compound & space group & system & method & remark & result \\
\hline
Al$_3$B$_2$P$_4$As & #8 & - & LDA & doubtful & directional harmonic mean hole mass ⟨1/m$_h$*⟩⁻¹ 0.417 mₑ \\
Al$_2$InP$_2$As & #186 & - & r2SCAN & - & directional harmonic mean hole mass ⟨1/m$_h$*⟩⁻¹ 0.287 mₑ \\
BaSeS & #63 & - & GLLB-SC & - & directional harmonic mean hole mass ⟨1/m$_h$*⟩⁻¹ 0.763 mₑ \\
CdPb$_2$SeTe$_2$ & #156 & - & r2SCAN & - & directional harmonic mean hole mass ⟨1/m$_h$*⟩⁻¹ 0.535 mₑ \\
Al$_3$ScSe$_4$Te$_2$ & #5 & - & rVV10 & - & directional harmonic mean hole mass ⟨1/m$_h$*⟩⁻¹ 0.330 mₑ \\
W$_3$MoBa$_6$O$_{18}$ & #146 & - & r2SCAN & - & directional harmonic mean hole mass ⟨1/m$_h$*⟩⁻¹ 4.435 mₑ; excess enthalpy over a mechanical mixture of R$\bar{3}$c Ba$_3$W$_2$O$_9$ and R$\bar{3}$c Ba$_3$Mo$_2$O$_9$ -0.594 meV/atom \\
Rb$_6$Te$_5$Se & #157 & - & r2SCAN & - & directional harmonic mean hole mass ⟨1/m$_h$*⟩⁻¹ 1.412 mₑ \\
AlCuIrNb & #216 & - & LAK & doubtful: the gap is so narrow that the bands may be inverted & directional harmonic mean hole mass ⟨1/m$_h$*⟩⁻¹ 0.860 mₑ \\
MgZnS2 & Cm & - & TASK & - & directional harmonic mean hole mass ⟨1/m$_h$*⟩⁻¹ 0.657 mₑ \\
thiodithiazyl dichloride & #4 & free-standing 2D crystal, 1 ML & r²SCAN+D3(BJ) & - & directional harmonic mean hole mass ⟨1/m$_h$*⟩⁻¹ 1.706 mₑ \\
Na$_5$PO$_4$Te & #129 & - & r2SCAN & doubtful & directional harmonic mean hole mass ⟨1/m$_h$*⟩⁻¹ 1.684 mₑ \\
BiSbSe2Te & P21/m & - & HISS+SOC & doubtful & directional harmonic mean hole mass ⟨1/m$_h$*⟩⁻¹ 0.317 mₑ \\
ZnHg$_2$CdS$_4$ & #121 & - & r2SCAN & - & directional harmonic mean hole mass ⟨1/m$_h$*⟩⁻¹ 0.222 mₑ \\
In4SiCS2 & I-42m & - & PBEsol+D3 & - & directional harmonic mean hole mass ⟨1/m$_h$*⟩⁻¹ 0.574 mₑ; G$_H$ 29.53 GPa; modulus of elasticity (Hill average) 77.85 GPa; max. Γ phonon freq. (computed cell) 589.0 cm⁻¹; Poisson's ratio (Hill) 0.318; longitudinal sound speed in the polycrystalline material 4.656 km s⁻¹ \\
VGeO$_4$ & #109 & - & optB88-vdW+U & - & directional harmonic mean hole mass ⟨1/m$_h$*⟩⁻¹ 1.511 mₑ; maximum site-projected spin moment 1.027 μ_B \\
La$_3$Cs$_3$Te$_5$S & #8 & - & r2SCAN & - & directional harmonic mean hole mass ⟨1/m$_h$*⟩⁻¹ 0.606 mₑ; excess enthalpy over a mechanical mixture of R$\bar{3}$m CsLaS$_2$ and R$\bar{3}$m CsLaTe$_2$ 12.82 meV/atom \\
Mg5S3TeSe & Imm2 & - & optB88-vdW & - & directional harmonic mean hole mass ⟨1/m$_h$*⟩⁻¹ 0.390 mₑ \\
magnesium iodide & #156 & free-standing 2D crystal, 1 ML & rVV10 & - & directional harmonic mean hole mass ⟨1/m$_h$*⟩⁻¹ 0.594 mₑ \\
Ge2Bi2S5 & P-3m1 & - & LDA & - & directional harmonic mean hole mass ⟨1/m$_h$*⟩⁻¹ 0.362 mₑ; G$_H$ 36.09 GPa; modulus of elasticity (Hill average) 87.58 GPa; elastic stiffness constant C$_{11}$ 118.2 GPa; elastic stiffness constant C$_{12}$ 27.69 GPa \\
CdFrI$_3$ & #12 & - & r²SCAN+rVV10 & - & directional harmonic mean hole mass ⟨1/m$_h$*⟩⁻¹ 0.764 mₑ \\
TaO$_2$I & #63 & - & rev-vdW-DF2 & - & directional harmonic mean hole mass ⟨1/m$_h$*⟩⁻¹ 0.754 mₑ \\
ZnCd$_3$TeSe$_3$ & #8 & - & optB88-vdW & - & directional harmonic mean hole mass ⟨1/m$_h$*⟩⁻¹ 0.155 mₑ \\
Sc2S2BrI & Pmm2 & sheet, 2 layers & rVV10 & - & directional harmonic mean hole mass ⟨1/m$_h$*⟩⁻¹ 0.361 mₑ \\
Ca$_3$SrGe$_2$ & #26 & - & r²SCAN+D3(BJ)-ATM & - & directional harmonic mean hole mass ⟨1/m$_h$*⟩⁻¹ 0.412 mₑ \\
FeBaO$_6$I & #149 & - & r2SCAN & not the ground state; doubtful & directional harmonic mean hole mass ⟨1/m$_h$*⟩⁻¹ 4.283 mₑ \\
MgTl2SiSe4 & I-42m & - & PBEsol & - & directional harmonic mean hole mass ⟨1/m$_h$*⟩⁻¹ 0.506 mₑ; G$_H$ 13.06 GPa; modulus of elasticity (Hill average) 34.40 GPa; elastic stiffness constant C$_{11}$ 47.58 GPa; elastic stiffness constant C$_{12}$ 19.42 GPa \\
Y4SeS7 & P1 & - & r²SCAN+D3(BJ)-ATM & - & directional harmonic mean hole mass ⟨1/m$_h$*⟩⁻¹ 0.851 mₑ; max. Γ phonon freq. (computed cell) 514.0 cm⁻¹; excess enthalpy over a mechanical mixture of C2/m YS$_2$ and C2/m YSe$_2$ 11.87 meV/atom \\
BaTeSe2 & C2/c & - & MGGAC & - & directional harmonic mean hole mass ⟨1/m$_h$*⟩⁻¹ 0.614 mₑ \\
Al$_2$InAsSb$_2$ & #44 & - & r²SCAN+rVV10 & - & directional harmonic mean hole mass ⟨1/m$_h$*⟩⁻¹ 0.172 mₑ \\
Zn$_2$HgCdTe$_3$Se & #6 & - & r2SCAN & - & directional harmonic mean hole mass ⟨1/m$_h$*⟩⁻¹ 0.205 mₑ; excess enthalpy over a mechanical mixture of Pm CdHgZn$_2$Te$_4$ and Pm CdHgZn$_2$Se$_4$ -5.046 meV/atom \\
HgAuS & #12 & - & PBEsol & - & directional harmonic mean hole mass ⟨1/m$_h$*⟩⁻¹ 0.202 mₑ \\
LaCmCl6 & P-6 & - & HSE06 & - & directional harmonic mean hole mass ⟨1/m$_h$*⟩⁻¹ 2.072 mₑ; maximum site-projected spin moment 6.779 μ_B; mixing energy of CmCl3 and LaCl$_3$ in the P63/m structure 2.881 meV/atom \\